First-principles data

formula  space group  case  theory  remark  result
monoclinic KHAs2O6  P2_1/c, No. 14  ε_biax = +3.6% in the (100) plane, all other strains zero  PBE  -  conduction-band effective mass 0.56 m_e
CuGaW2O8  C2/c  +2% biaxial strain in the (100) plane  r2SCAN  -  average volume per atom 11.0 Å³/atom
BaMnAsBi  I-4m2  on the lattice of BaMnSbBi  PBE+U  doubtful: the gap is so narrow that the bands may be crossed or inverted  calculated Eg (direct) 0.372 eV
cubic SnNiCuAg  F-43m, No. 216  -  PET-OMat-S (machine-learned potential)  -  heat of formation 0.14 eV atom⁻¹
monoclinic Pb3Cd5Te8  Cm, No. 8  -  PBE  -  heat of formation -0.37 eV atom⁻¹
Li2TaSbO6  R3  -  PET-OMat-S (machine-learned potential)  -  Voigt–Reuss–Hill shear modulus 106.8 GPa; E_Hill 255.8 GPa; C11 258.4 GPa; C12 45.80 GPa; C13 96.58 GPa; C33 285.8 GPa
cubic NiVSi  F-43m, No. 216  with the lattice vectors of TaNiSi  PBEsol  -  DOS within ~0.2 eV of EF 1.401 states/eV per atom; mean Fermi speed 1.194 10⁵ m/s; spin polarization near EF 87.63 %; highest spin magnetic moment among all atomic sites 0.867 μ_B
β-V2N  P-31m, No. 162  +1% axial strain in the [11-20] direction  revPBE  -  calculated bandgap energy 0.00 eV